Computed values

- O_i in amorphous InGaZnO4, charge -1, with O bonded to Zn at 1.94 Å, Zn at 1.97 Å, Zn at 2.04 Å, Zn at 2.05 Å: r2SCAN (remark: a learned potential made the glass) QTAIM charge of that O atom -1.16 e